Calculated properties

crystal	space group	system	theory	remark	result	measured
cubic Si3Ge5	P-43m	-	DFT-PBE	-	Vickers hardness H_V from an empirical formula 7.995 GPa; v_L (polycrystal) 5.862 km/s; v_t (polycrystal) 3.584 km/s; Debye characteristic temperature from elastic data 417.1 K	-
orthorhombic TiHfSi4	Amm2	-	DFT-PBE	-	electronic DOS in a window of about ±0.4 eV centered on the Fermi energy 0.270 states/eV per atom	-
trigonal ScInCu2O4(11-20) surface	P-3m1	8.1 Å film	DFT-PBEsol	-	ionization potential (IP) 4.38 eV	-
monoclinic MnRb2Te2	C2/c	neutral hydrogen interstitial, 30-atom cell, from the pure elements	RPBE	doubtful: it includes the strain energy of another functional's geometry	formation energy 0.79 eV	-
Au3Bi3In2Sn	P3m1	-	PBE+D3(BJ)	-	atomic volume 26.3 Å3/atom	-
hexagonal magnesium telluride(10-10) surface	P6_3mc	7.9 Å film	HSE06@PBE	-	calculated band-gap energy 2.84 eV	bulk MgTe (zincblende, F-43m): band gap 3.4 eV (direct, low temperature)
PbCdSe2	R-3m	-	DFT-PBEsol	-	G_H 24.87 GPa; Hill-averaged Young's modulus 65.94 GPa; C11 94.70 GPa; C12 46.43 GPa; C13 49.52 GPa; C33 87.53 GPa	-
tetragonal silver monoiodide	P4/nmm	two-dimensional crystal, 2 layers	PBE+D3(BJ)	-	cleaving energy 0.33 J/m^2	-